{"compound": "θ-aluminum(III) oxide", "space_group": "C2/m", "system": "N_{O}-F_{O}, charge +1, spin 1/2, on the O site with 3 Al at a mean 1.83 Å and the O site with 3 Al at a mean 1.79 Å, about C1 symmetry, nucleus: Al with 4 O at 1.86 to 1.99 Å and 1 N at 1.88 Å, 1.88 Å from the atom with the most spin", "method": "HSE06", "remark": "the sign means little, as η is near 1", "aluminum-27 nuclear quadrupole coupling eQV_zz/h [MHz]": -12.0, "nuclear quadrupole coupling asymmetry η": 0.96}
{"compound": "β-Si₃N₄(0001) (Cl: 6.0 nm⁻², NH: 6.0 nm⁻²)", "system": "etch step (*N)SiCl3 + HCl(g) + H2O(g) → *NH + H2O(g) + SiCl4(g) (HCl breaking the last Si-N back bond, with H2O as the proton's relay; once the site has reacted with 2 HCl), 1.50 nm² supercell", "method": "r2SCAN+rVV10", "remark": "not checked against measurements; includes the strain of a crowded layer", "pre-reaction coadsorption energy of the two molecules (negative values indicate binding) [eV]": -0.68, "overall reaction energy (isolated reactants to isolated products) [eV]": -1.07, "reaction energy ΔEr (free reactants to adsorbed products, desorption excluded) [eV]": -1.97, "total desorption energy of the two gaseous products [eV]": 0.90}
{"compound": "hydroxylated low-quartz SiO₂(0001) with 9.7 geminal Si-OH per nm²", "system": "etch step (*O)SiF3 + HF(g) + NH3(g) → *OH + NH3(g) + SiF4(g) (HF breaking the last Si-O back bond, with NH3 as the proton's relay; once the site has reacted with 1 HF), surface unit cell of 1.44 nm²", "method": "HSE06-D3(BJ)//r2SCAN+rVV10", "remark": "not checked against measurements; a proton is already shared or passed in the adsorbed state", "ΔEco-ads of the two molecules prior to reaction (negative means binding) [eV]": -1.35}
{"compound": "a single Sb adatom at a close-packed step of Al(100)", "method": "transition-state theory on r2SCAN+rVV10", "remark": "this method missed its lab check on barriers", "interlayer mass-transport rate per path, hopping mechanism, downward, at 25 °C [s⁻¹]": 0.00022, "interlayer mass-transport rate per path, hopping mechanism, downward, at 100 °C [s⁻¹]": 0.34, "interlayer mass-transport rate per path, hopping mechanism, downward, at 250 °C [s⁻¹]": 1400, "interlayer mass-transport rate per path, hopping mechanism, downward, at 400 °C [s⁻¹]": 150000}
{"compound": "non-crystalline In–Ga–Zn oxide with [In]:[Ga]:[Zn] = 1:2:1", "system": "Ga atom (neighbours O at 1.82, 1.88 and 1.94 Å; H at 1.60 Å; nearest metal Zn at 3.15 Å; 1.6 Å from the defect) at an O vacancy holding one H (charge +1; as H on metal; the missing O was bonded to 1 In, 1 Ga and 1 Zn; nearest metals Ga at 1.8 Å, Zn at 2.3 Å, In at 2.6 Å, Ga at 3.2 Å and Zn at 3.3 Å)", "method": "r2SCAN", "remark": "not checked against measurements; a learned potential made the glass; without the cell's charged background, about 0.2 eV higher per unit of positive charge; with the core hole its sign may differ", "initial-state Ga 1s binding energy relative to the average for gallium in the defect-free film [eV]": 0.36, "initial-state gallium 1s core-electron binding energy minus that of the same atom without the defect [eV]": 0.19}
{"compound": "the reaction CH3CH2OH* → CH3CH2O* + H* on Ru(0001) precovered with 2.9 CH2CHCH2 per nm²", "system": "1.02 nm² cell", "method": "harmonic transition-state theory on r2SCAN+rVV10//rev-vdW-DF2", "remark": "the same calculation in rev-vdW-DF2 missed its lab check on clean surfaces' barriers", "200 °C forward rate constant, log10(k/s⁻¹)": 8.7, "300 °C forward rate constant, log10(k/s⁻¹)": 9.3, "400 °C forward rate constant, log10(k/s⁻¹)": 9.8, "log10(k_rev/s⁻¹) at 300 °C, per site at unit coverages": 1.5}
{"compound": "interstitial oxygen close to the interface of o-Hf₀.₅Zr₀.₅O₂(100) with amorphous SiO₂", "system": "1.0 Å into the amorphous SiO2 from interface 2, bonded to 1 O at charge +2, bonded to 1 Hf + 1 Si at charge -2, Fermi level at the VBM of orthorhombic Hf0.5Zr0.5O2, against O2 molecules", "method": "r2SCAN", "remark": "one site in one model; not checked against measurements", "defect formation energy in charge state 0 [eV]": 0.85}
{"compound": "Ti₃AlC(001)/a-HfO₂/Ti₃AlC(001) stack", "system": "added O atom (bonded to 1 Al at 1.84 Å and 4 Ti at 2.03 to 2.08 Å; 4.0 Å into the electrode from the electrode's outer plane) at interstitial O (4.0 Å into the electrode from the electrode's outer plane) in a stack", "method": "LAK ΔSCF on r2SCAN geometries", "remark": "atoms' shifts narrowly missed their lab check; one small model of the interface; the stack's own moments are left out; the shift's zero is unsure by a few tenths of an eV; includes this model's interface dipole", "O 1s binding energy shift with respect to the average in defect-free amorphous HfO₂ at 3–5.5 Å from the metal [eV]": 0.08}
{"compound": "monoclinic hafnium(IV) oxide", "system": "W_{Hf}-Lu_{Hf}, charge 0, spin 1/2, about C1 symmetry, nucleus: O with 1 W at 1.96 Å, 1 Hf at 2.04 Å and 1 Lu at 2.17 Å, 1.96 Å from the atom with the most spin", "method": "HSE06", "Fermi contact hyperfine coupling a_iso of ¹⁷O [MHz]": 1.59, "¹⁷O anisotropic hfi parameter (A∥ − a)/2 [MHz]": -4.37, "e²qQ/h for ¹⁷O [MHz]": -3.00, "nuclear quadrupole coupling asymmetry η": 0.61, "spin-up minus spin-down electron count in the atom's Voronoi cell [electrons]": 0.028, "p-projected spin magnetization within the atom's PAW sphere [electrons]": 0.006}
{"compound": "diffusion of the pair of substitutional Cl and a vacancy on Ti sites along the (011) twin boundary in C54 TiSi2", "system": "a < b < c", "method": "PBEsol", "remark": "not checked against measurements; the defect's lowest form includes an antisite, and might come apart; a path might leave an antisite behind", "barrier height for diffusive migration along [100] [eV]": 3.76, "migration barrier along the easiest direction, referenced to bulk [eV]": -0.72, "migration barrier in the easiest direction minus the bulk's, plus the segregation energy [eV]": -1.48}
{"compound": "the reaction CF2O* → CF2* + O* on Ir(100)", "method": "RPBE//rev-vdW-DF2", "remark": "not checked against measurements", "reaction energy for separately adsorbed reactants and products [eV]": -0.16}
{"compound": "individual platinum adatom on the surface of monolayer 1T-HfSe₂", "method": "r2SCAN+rVV10", "shortest adatom–Se bond length at the global-minimum site [Å]": 2.44, "height above the topmost atom of the clean surface at the most stable adsorption site [Å]": 0.38, "net Bader charge at the lowest-energy adsorption site [e]": -0.47, "adatom local spin magnetic moment, magnitude, by Hirshfeld analysis at the energetically most favorable site [μB]": 0.00}
{"compound": "amorphous InGa₃Zn₂O₈ capped with amorphous HfO₂", "system": "O atom (bonded to 3 Hf at 2.05 to 2.21 Å; 3.1 Å from the defect's centre; 3.4 Å into the amorphous HfO2 from the interface) at an O vacancy with added 2 F (charge 0; 1.4 Å into the amorphous HfO2 from the interface) in a stack", "method": "r2SCAN ΔSCF on HSE06 geometries", "remark": "atoms' shifts narrowly missed their lab check; one small model of the interface; includes a wider rearrangement of the stack", "O 1s binding energy shift relative to the average inside the defect-free amorphous HfO₂ [eV]": -0.47}
{"compound": "CHCHCHCCHCH* + O* -> CHCHCCHCCH* + OH* on Rh (100)", "method": "rev-vdW-DF2", "stretched C-H bond length in the TS geometry (bond breaking) [Å]": 1.50, "transition-state H–O distance for the bond being formed [Å]": 1.20, "modulus of the imaginary harmonic frequency of the transition structure on a rigid slab [cm⁻¹]": 1398, "net QTAIM charge on the adsorbate in the transition state [e]": -1.19, "zero-point energy contribution to the forward activation barrier [eV]": -0.16}
{"compound": "otherwise H-covered Si0.25Ge0.75(001)-2×1", "system": "band of the antisymmetric stretch of H bonded to B and Si (mixed with the symmetric stretch of H bonded to B and Si; one mode per cell) at the reacting site after the step B2H6(g) → BH3* + BH3(g) (at the two atoms of one dimer (bare Si and bare Si)), 2.5 nm² cell", "method": "r2SCAN+rVV10", "remark": "the product may have lower forms", "participation of the named motion in the band [%]": 56}
{"compound": "single Mg adatom on the Zn(0001) surface", "method": "RPBE", "remark": "the same calculation in r2SCAN+rVV10 missed its lab check on barriers", "Ea for hopping along the fast-diffusion direction [eV]": 0.007}
{"compound": "clean AlN(112̄0) slab", "system": "reaction SiH2Cl2(g) → SiH2Cl* + Cl* (dissociative adsorption; SiH2Cl goes to the N atom and Cl to the Al atom) at two bonded surface atoms (bare Al and bare N), 1.07 nm² surface cell", "method": "r2SCAN+rVV10", "remark": "this method missed its lab check on barriers; no saddle was found; the barrier from the intact adsorbed state is unknown", "activation barrier from the start of the path [eV]": 0.00}
{"compound": "bare 4H-SiC(11-20)", "system": "etch step Br2(g) → Br (on 1 C and 1 Si) + Br (on 1 Si) (Br2 breaking its Br-Br bond), 1.07 nm² cell", "method": "r2SCAN+rVV10", "r‡(Br-Br), bond cleaved in the reaction [Å]": 2.58, "lower bound on the magnitude of the transition-state imaginary frequency [cm⁻¹]": 39}
{"compound": "amorphous oxide of Ga and Zn in the atomic ratio 1:5", "system": "H atom (neighbours Zn at 1.65 Å (which has 2 O), Zn at 1.73 Å (3 O); nearest O at 2.56 and 2.79 Å) at an O vacancy holding one H (charge 0; as H on metal; the missing O was bonded to 1 Ga and 2 Zn; nearest metals Zn at 1.6 Å, Ga at 1.9 Å, Zn at 1.9 Å, Zn at 3.1 Å and Zn at 3.5 Å)", "method": "HSE06 on r2SCAN geometries", "remark": "a learned potential made the glass; it may ionize in a larger cell; this form is never the stable one in HSE06", "s-channel spin population in the atom's projector augmented-wave sphere [electrons]": 0.032}
{"compound": "rs-AlN with 4.17 cation% Sr and 4.17 cation% Ti", "system": "unstressed, disorder represented by a single Al₄₄Sr₂Ti₂N₄₈ quasirandom cell", "method": "HSE06 on r2SCAN+rVV10 geometries", "remark": "the same calculation in r2SCAN+rVV10 missed its lab check", "relative energy (wurtzite phase = 0) [meV per formula unit]": 351.4}
{"compound": "CoCp(CO)2 adsorbed on Si-terminated CoSi2(111) precovered with 2.7 N(CH3)2 per nm²", "system": "1.49 nm² surface supercell", "method": "rev-vdW-DF2", "q_ads (Bader) [e]": -0.43, "adsorption-induced work function change [eV]": -0.14, "maximum harmonic vibrational wavenumber of the adsorbate [cm⁻¹]": 3155}
{"compound": "am-Ga₂O₃", "system": "O atom (bonded to 3 Ga; 3.17 Å from the defect) at an O vacancy (charge 0; the missing O was bonded to 3 Ga; nearest metals Ga at 1.4 Å, Ga at 1.7 Å, Ga at 2.5 Å, Ga at 3.3 Å and Ga at 3.4 Å)", "method": "r2SCAN", "remark": "not checked against measurements; a learned potential made the glass; with the core hole its sign may differ", "initial-state O 1s binding energy relative to the average for oxygen in the defect-free film [eV]": -0.27, "initial-state oxygen 1s core-electron binding energy minus that of the same atom without the defect [eV]": -0.14}
{"compound": "ordered Hf₀.₅Zr₀.₅O₂", "space_group": "Pc", "system": "Ta_{Hf}-Sr_{Hf}, polar orthorhombic phase, Hf and Zr in alternate (001) planes, charge -2, spin 1/2, about C1 symmetry, nucleus: Ta with 7 O at 2.02 to 2.33 Å, part of the defect and with the most spin", "method": "r2SCAN on HSE06 geometries", "remark": "transition-metal guests' couplings missed their lab check; the orbital term is left out, and may be large; the isotropic part lacks core polarization; in a test radical the isotropic part was over 25% off the all-electron value", "A_dip(¹⁸¹Ta) (A∥ = A_iso + 2A_dip) [MHz]": -60.7}
{"compound": "bare Pd(111)", "system": "Cl atom (bonded to 3 Pd of the surface; one of 2 alike) of reacted Si2Cl6 (split into Cl3Si (on Pd), 2 × Cl (on Pd) and ClSi (on Pd)), coverage 0.95 per nm²", "method": "RPBE ΔSCF on r2SCAN+rVV10 geometries", "remark": "not checked against measurements; other products may be lower", "ΔBE(Cl 2p3/2) vs. Cl bonded to Si in Si₂Cl₆(g) (adsorbate-free surface work function Φ added) [eV]": -3.29}
{"compound": "clean Mo(110)", "system": "band of the umbrella of CH3 bonded to C (mixed with the antisymmetric deformation of CH3 bonded to C; the lower in wavenumber of 2 such; 2 modes per cell) at the reacting site after the step ZnEt2 → ZnEt* + Et*, 1.1 nm² supercell", "method": "rev-vdW-DF2", "remark": "such values missed their lab check in r2SCAN+rVV10; the product may have lower forms", "mean harmonic wavenumber weighted by IR intensity [cm⁻¹]": 1361}
{"compound": "the gas-phase abstraction Zr(N(CH3)2)4 + H → Zr(CH3NCH2)(N(CH3)2)3 + H2", "method": "transition-state theory with Eckart tunneling on PW6B95-D3(BJ)//ωB97X-D3(BJ)", "remark": "not checked against measurements", "base-10 logarithm of the limiting high-pressure rate constant k∞ in cm³ molecule⁻¹ s⁻¹ at 100 °C": -10.5, "base-10 logarithm of the limiting high-pressure rate constant k∞ in cm³ molecule⁻¹ s⁻¹ at 200 °C": -10.4, "base-10 logarithm of the limiting high-pressure rate constant k∞ in cm³ molecule⁻¹ s⁻¹ at 300 °C": -10.3, "base-10 logarithm of the limiting high-pressure rate constant k∞ in cm³ molecule⁻¹ s⁻¹ at 400 °C": -10.2}
{"compound": "the aqueous oxidation of the Ge-Ge bond of Ge(OGeH3)(GeH3)2-GeH3 (a cluster model of germanium under its native oxide) by peracetic acid", "system": "3 further explicit waters, etchant at 1 mol/L, multistep oxidation", "method": "r2SCAN-D4/SMD//B3LYP-D4", "remark": "this method missed its lab check; ωB97M-V's barriers for Ge and SiGe are far above those from measured etch rates", "Δ‡G at 25 °C (greatest increase from the reactants or any preceding local minimum) [kJ mol⁻¹]": 83.7, "log10 k (Eyring, per bond, k in s⁻¹, 25 °C, 1 M etchant)": -1.9}
{"compound": "non-crystalline In–Ga–Zn oxide with [In]:[Ga]:[Zn] = 3:2:1", "system": "O atom (bonded to 2 In, 1 Ga and 1 Zn; to 3 In and 1 Zn without the defect; 3.38 Å from the defect) at interstitial H (charge +1; as a hydroxyl; nearest metals Ga at 2.5 Å, In at 2.6 Å, Ga at 2.6 Å, In at 2.7 Å and In at 2.8 Å)", "method": "r2SCAN", "remark": "not checked against measurements; a learned potential made the glass; without the cell's charged background, about 0.2 eV higher per unit of positive charge; with the core hole its sign may differ", "initial-state O 1s binding energy relative to the average for oxygen in the defect-free film [eV]": 0.07, "initial-state oxygen 1s core-electron binding energy minus that of the same atom without the defect [eV]": 0.26}
{"compound": "amorphous oxide of In and Zn in the atomic ratio 1:2", "system": "O atom (bonded to 2 In and 2 Zn; 3.54 Å from the defect) at interstitial H (charge -1; as a hydroxyl; nearest metals Zn at 2.2 Å, In at 2.5 Å, Zn at 2.5 Å, Zn at 2.6 Å and Zn at 2.7 Å)", "method": "HSE06 on r2SCAN geometries", "remark": "such values missed their lab check; a learned potential made the glass; it may ionize in a larger cell; metals trap two of the electrons, and in HSE06 such forms are almost never as stable as charge +1; includes a lasting rearrangement of the glass", "C_Q (e²qQ/h) of ¹⁷O [MHz]": 1.70}
{"compound": "clean TiN(100) surface", "system": "surface Ti atom (bonded to 5 N, and to Cl of the adsorbate; 0.1 Å below the adsorbate-free surface's top heavy atom; one of 2 alike) beside intact adsorbed AlMeCl2, adsorbed at an areal density of 0.86/nm²", "method": "r2SCAN ΔSCF on r2SCAN+rVV10 geometries", "remark": "its lab check passed, but had no case like this; its calibration, in a metal, may not carry over", "Ti 2p3/2 binding energy (referenced to the Fermi level, calibrated to one measured line) [eV]": 454.80}
{"compound": "antipolar orthorhombic Hf₀.₅Zr₀.₅O₂ (Pbca) with 3.12 cat.% La, 3.12 cat.% Gd and charge-compensating oxygen vacancies (1.56% of O sites)", "system": "unstressed, disorder represented by a single Hf₁₅Zr₁₅LaGdO₆₃ quasirandom cell", "method": "r2SCAN+rVV10", "volume/cation [Å^3]": 33.78}
{"compound": "Ta(NtBu)(NEt2)3 adsorbed on hydroxylated bixbyite In2O3(111), with 3.4 bridging OH per nm²", "system": "intact molecule, surface coverage 0.56 nm^-2", "method": "r2SCAN+rVV10", "surface deformation energy [eV]": 0.03, "adsorbate strain energy (distortion/interaction analysis) [eV]": 0.12, "adsorbate-slab interaction energy, excluding deformation energies [eV]": -1.71, "dispersion component of the adsorption energy from the nonlocal correlation functional [eV]": -1.00}